formula  space group  method  log moment slope with log volume  hydrostatic bulk modulus [GPa]
monoclinic Sc4MgO  No. 15  DFT-r2SCAN  -0.25  66.3
orthorhombic WFe2B  No. 63  DFT-r2SCAN  1.85  256